Computed values

Compound  Symmetry  System  Functional  Remark  Result
Ti2GaC  R3m, No. 160  -  SevenNet-0 (machine-learned potential)  -  elastic constant C44 59.61 GPa; highest zone-centre vibration of the computed cell 554.1 cm⁻¹; Poisson's ratio (Hill average) 0.305; longitudinal speed of sound in a polycrystal 6.577 km/s; transverse speed of sound in a polycrystal 3.482 km/s; elastic Debye temperature 483.0 K
cubic perovskite strontium metagermanate  -  -  r²SCAN  -  median energy of the optical transitions 10.09 eV
LiIrNiGa  F-43m, No. 216  -  r²SCAN  -  energy of formation -0.40 eV/atom
ordered Sc2Zr0.5Ti0.5O  P-3m1, No. 164  (2,2) superlattice  SevenNet-l3i5 (machine-learned potential)  doubtful: it relaxed to a cell whose proportions differ from the given one's by over 8%  shear modulus (Hill average) 26.39 GPa; Young's modulus (Hill average) 72.50 GPa; Poisson's ratio (Hill average) 0.373; longitudinal speed of sound in a polycrystal 5.421 km/s; transverse speed of sound in a polycrystal 2.436 km/s; elastic Debye temperature 322.1 K
Co4NiAg  Amm2, No. 38  -  vdW-DF-cx  -  net moment 1.19 μB/atom
dititanium carbide  P-3m1, No. 164  -  GGA-PBEsol  -  density of states within about 0.4 eV of the Fermi level 0.855 states/eV per atom
LuKF4  P4/mmm, No. 123  -  HSE03  -  median energy of the optical transitions 15.41 eV
gallium orthoniobate  P2/c, No. 13  -  LAK  doubtful: it includes the strain energy of another functional's geometry  energy of formation -2.69 eV/atom